Simulation summary

According to r²SCAN+rVV10, the reaction Si-H + H2 → Si-H + H2 of one molecule with one Si-H bond in a-SiC:H (42 at.% H, Si$_{40}$C$_{44}$H$_{60}$) (at one 1.5 Å bond picked as typical, with the attacked Si bonded to 1 H and 3 C, and the leaving H to 1 Si, with the molecule beside it, before it reacts) (remark: the glass is a bond-switching model) has a d(Si–H) between the attacked and leaving atoms of 1.49 angstrom, a separation between the Si under attack and the incoming molecule's attacking H of 3.38 angstrom, a distance between the attacking H of the molecule and the transferred H of 0.74 angstrom and a H···H separation (leaving atom to transferred atom) of 1.76 angstrom. According to r²SCAN+rVV10, the reaction Si-H + H2O → Si-OH + H2 of one molecule with one Si-H bond in amorphous H$_{12}$Si$_{108}$ (a-Si:H, 10 at.% H) (at one 1.49 Å bond picked as typical, with the attacked Si bonded to H at 1.49, H at 1.49, Si at 2.30 and Si at 2.30 Å, and the leaving H to 1 Si, with the molecule beside it, before it reacts) (remark: a learned potential made the glass) has a d(Si–H) between the attacked and leaving atoms of 1.48 angstrom, a distance between the attacked Si and the O of the molecule of 3.26 angstrom, a distance between the attacking molecule's oxygen and the transferring hydrogen of 0.97 angstrom and a H···H separation (leaving atom to transferred atom) of 2.02 angstrom. At the r²SCAN+rVV10 level, the reaction Si-H + NH3 → Si-NH2 + H2 of one molecule with one Si-H bond in hydrogenated silicon nitride glass (SiN:H, H atomic fraction 20%) represented by Si$_{44}$N$_{62}$H$_{26}$ (at one 1.48 Å bond picked for a low transition state, with the attacked Si bonded to H at 1.48, N at 1.72, N at 1.73 and N at 1.75 Å, and the leaving H to 1 Si, at the transition state) (remark: the glass is a bond-switching model; the highest of 2 saddles) shows a d(Si–H) between the attacked and leaving atoms of 1.96 angstrom, a distance between the attacked Si and the N of the molecule of 1.88 angstrom, a distance between the attacking molecule's nitrogen and the transferring hydrogen of 1.02 angstrom and a H···H separation (leaving atom to transferred atom) of 2.05 angstrom. At the r²SCAN+rVV10 level, the reaction Si-H + NH3 → Si-NH2 + H2 of one molecule with one Si-H bond in amorphous Si$_{46}$N$_{32}$C$_{26}$H$_{28}$ (SiCN:H, [H] = 21 at.%) (at one 1.48 Å bond picked as typical, with the attacked Si bonded to 1 H, 1 N and 2 C, and the leaving H to 1 Si, with the molecule beside it, before it reacts) (remark: the glass is a bond-switching model) shows a d(Si–H) between the attacked and leaving atoms of 1.48 angstrom, a distance between the attacked Si and the N of the molecule of 4.51 angstrom, a distance between the attacking molecule's nitrogen and the transferring hydrogen of 1.02 angstrom and a H···H separation (leaving atom to transferred atom) of 3.13 angstrom.